Computed values

Rb6Au2S in Pnnm
functional: DFT (r2SCAN)
ρλ along the worst axis: 521 ×10⁻¹⁶ Ω m²